First-principles data

| formula | system | functional | remark | ⁶⁷Zn quadrupolar coupling constant C_Q [MHz] |
|---|---|---|---|---|
| a-InGaZnO₄ (cooling rate 270 K/ps) | Zn atom (bonded to 5 O; 2.48 Å from the defect) at interstitial H (charge +1; as a hydroxyl; nearest metals Zn at 2.5 Å, Ga at 2.6 Å, In at 2.6 Å, Zn at 2.9 Å and In at 3.1 Å) | HSE06 on r2SCAN geometries | such values missed their lab check; a learned potential made the glass | -8.0 |